Computed values

| Crystal | Symmetry | Method | Computed energy gap [eV] |
|---|---|---|---|
| orthorhombic CuCrVS4 | Imma | HSE06 | 0.00 |